With HSE06-D3(BJ)//r2SCAN+rVV10, we obtain for the reaction SiCl4(g) → SiCl3* + Cl* (dissociative adsorption; SiCl3 goes to the Ge atom and Cl to the Sn atom) at neighbouring atoms of two dimers in one row (bare Ge and bare Sn) on otherwise hydrogen-terminated Ge(001) 2x1 surface (surface supercell of 2.56 nm²) (remark: not checked against measurements) an E_ads before reaction (negative = bound) of -0.65 eV and an E_rxn (product vs. separated reactants) of -2.07 eV. With ωB97M-V/C-PCM//B3LYP-D4, we obtain for the water-phase oxidation of Si-H in the SiGe model cluster Si(GeH3)3-H by H2O2 with the F⁻ anion (3 extra explicit water molecules, etchant 1 M with components pre-complexed, non-lowest alternative, multi-step oxidation) (remark: this method missed its lab check) a ΔG‡ at 25 °C (maximum rise in G from the reactants or any prior minimum) of 126.2 kJ mol⁻¹.